Computed values

With r2SCAN+rVV10, we obtain for TlGa2VSe6 in P1, No. 1 a total magnetic moment per atom of 0.00 μB/atom.
Calculations on TlAlMo2O8 in P-3m1 with DFT (r2SCAN) yield a total magnetic moment per atom of 0.00 μB/atom.
Calculations on CsBiF4 in P2_1, No. 4 with HSE06+D3 yield a total magnetic moment per atom of 0.00 μB/atom.
Calculations on CsSrH3 in Pm-3m with r2SCAN+rVV10 yield a total magnetic moment per atom of 0.00 μB/atom.
Calculations on Rb2NaSc(BO3)2 in P-3m1, No. 164 with hybrid DFT (HSE06) yield a total magnetic moment per atom of 0.00 μB/atom.
With DFT (r2SCAN), we obtain for CsBa2LaO4 in Cmmm, No. 65 a total magnetic moment per atom of 0.00 μB/atom.
Calculations on Rb2Mo3As3 in P-6m2, No. 187 with r2SCAN+rVV10 yield a total magnetic moment per atom of 0.00 μB/atom.
Calculations on Ca2MgHg in Fm-3m, No. 225 with DFT (PBEsol) yield a total magnetic moment per atom of 0.00 μB/atom.
With DFT (r2SCAN), we obtain for AgPd3O3 in Pmm2, No. 25 a total magnetic moment per atom of 0.00 μB/atom.
With DFT (r2SCAN), we obtain for Li3MgPdAu3 in R-3m, No. 166 a total magnetic moment per atom of 0.00 μB/atom.
Calculations on BaCuTeF in P4/nmm, No. 129 with r2SCAN+rVV10 yield a total magnetic moment per atom of 0.00 μB/atom.
Calculations on AlB2-type TbB2 with DFT (r2SCAN) (remark: 4f moments left out) yield a total magnetic moment per atom of 0.00 μB/atom.